Computed values

(110)-oriented rock-salt MgO/CaO superlattice, 3 and 1 cation planes in turn, stress-free; HSE06 on r2SCAN+rVV10 geometries (remark: not checked against measurements); energy relative to 0.75 rock-salt MgO + 0.25 rock-salt CaO 202.7 meV per formula unit